First-principles data

Crystal	Space group	System	Theory	Remark	Result
AlGaVZn	I-4m2	1 + 1 superlattice	MS2	-	average DOS within approximately ±0.4 eV of the Fermi level 0.559 states/eV per atom
GaPt2V	P6_3/mmc	-	LDA	-	average DOS within approximately ±0.4 eV of the Fermi level 1.219 states/eV per atom; spin polarisation of the electronic states near the Fermi level 3.71 %; maximum spin magnetic moment on a single atom 0.056 μ_B
BHfZr	P2/c	2 + 2 superlattice	r²SCAN	-	average DOS within approximately ±0.4 eV of the Fermi level 0.561 states/eV per atom
ordered ZrIn0.5Al0.5	Cmmm	-	PBEsol+SOC	-	average DOS within approximately ±0.4 eV of the Fermi level 0.731 states/eV per atom
Co2FeGe2Mn	Pmc2_1	1 + 1 superlattice	r²SCAN	-	average DOS within approximately ±0.4 eV of the Fermi level 0.470 states/eV per atom; spin polarisation of the electronic states near the Fermi level -19.27 %; maximum spin magnetic moment on a single atom 3.568 μ_B
ordered AmOBr0.5Cl0.5	P4mm	1 + 1 superlattice	GGA-PBEsol	doubtful	average DOS within approximately ±0.4 eV of the Fermi level 1.435 states/eV per atom; spin polarisation of the electronic states near the Fermi level 100 %
CoRhRu	Pmm2	-	TM	-	average DOS within approximately ±0.4 eV of the Fermi level 1.275 states/eV per atom; spin polarisation of the electronic states near the Fermi level -16.08 %; maximum spin magnetic moment on a single atom 1.706 μ_B
CuFe3Ir4	P4/mmm	-	LDA	not the ground state	average DOS within approximately ±0.4 eV of the Fermi level 1.181 states/eV per atom; spin polarisation of the electronic states near the Fermi level -10.01 %; maximum spin magnetic moment on a single atom 2.409 μ_B
Nb2WAl	P4/mmm	-	GGA-PBEsol	-	average DOS within approximately ±0.4 eV of the Fermi level 0.735 states/eV per atom
BFeMn	P4/nbm	2 + 2 superlattice	GGA-PBEsol	-	average DOS within approximately ±0.4 eV of the Fermi level 0.978 states/eV per atom; spin polarisation of the electronic states near the Fermi level 4.81 %; maximum spin magnetic moment on a single atom 1.446 μ_B
C2N2NbVZr2	Pmm2	1 + 1 superlattice	HSE	-	average DOS within approximately ±0.4 eV of the Fermi level 0.259 states/eV per atom
CoTa2	I4/mcm	-	r²SCAN	-	average DOS within approximately ±0.4 eV of the Fermi level 0.871 states/eV per atom
AlNb6Sb	F4_132	2 + 2 superlattice	GGA-PBEsol	-	average DOS within approximately ±0.4 eV of the Fermi level 1.152 states/eV per atom
Co2NbTa2Ti2W	P-4m2	1 + 1 superlattice	GGA-PBEsol	-	average DOS within approximately ±0.4 eV of the Fermi level 0.823 states/eV per atom; Voigt–Reuss–Hill shear modulus 86.71 GPa; Young's modulus E in the Hill approximation 228.0 GPa; Poisson's ratio νH in the Hill approximation 0.315; vL (polycrystal) 5.181 km/s; transverse sound velocity vt of the polycrystalline aggregate 2.694 km/s
HfIr3Ni3Zr	Pmmm	2 + 2 superlattice	GGA-PBEsol	-	average DOS within approximately ±0.4 eV of the Fermi level 0.800 states/eV per atom
AgCuIn2	P-6m2	-	optB86b-vdW	-	average DOS within approximately ±0.4 eV of the Fermi level 0.334 states/eV per atom
Hf3Au	P4/mmm	-	MGGAC	-	average DOS within approximately ±0.4 eV of the Fermi level 0.798 states/eV per atom
CoSbTi2	P2_1/m	-	BEEF-vdW	-	average DOS within approximately ±0.4 eV of the Fermi level 0.880 states/eV per atom
Au4BiIn4Sb	P-3m1	2 + 2 superlattice	GGA-PBEsol	-	average DOS within approximately ±0.4 eV of the Fermi level 0.428 states/eV per atom
Fe6RuIr	P-6m2	1 + 1 superlattice	GGA-PBEsol	-	average DOS within approximately ±0.4 eV of the Fermi level 1.199 states/eV per atom
AuNi4Sc	F-43m	-	WC	-	average DOS within approximately ±0.4 eV of the Fermi level 1.175 states/eV per atom
V2IrRh	Cmmm	1 + 1 superlattice	vdW-DF-cx	-	average DOS within approximately ±0.4 eV of the Fermi level 0.821 states/eV per atom
AgCO3	R-3c	-	GGA-PBEsol	-	average DOS within approximately ±0.4 eV of the Fermi level 0.489 states/eV per atom
AlGa2Ir2La2	Cm	-	HSE12s	-	average DOS within approximately ±0.4 eV of the Fermi level 0.496 states/eV per atom